Simulation summary

| Crystal | Space group | Theory | Calculated Eg (direct) [eV] |
|---|---|---|---|
| Mg3 S1 Se1 Te1 | P63mc, No. 186 | HSE06 | 2.00 |